{"formula": "half-Heusler YAuSn", "sg": "F-43m, cubic", "xc": "DFT-r2SCAN", "total magnetic moment per atom [μB per atom]": 0.00}
{"formula": "Hf3Cu4", "sg": "I4/mmm, tetragonal", "xc": "DFT-r2SCAN", "average volume per atom [A^3/atom]": 15.8}
{"formula": "ZnGe15Si16S48", "sg": "P1", "xc": "DFT-HSE06", "calculated band gap [eV]": 2.94}
{"formula": "BaGaGe", "sg": "P6_3/mmc, hexagonal", "xc": "DFT-r2SCAN", "bulk elastic modulus [GPa]": 46}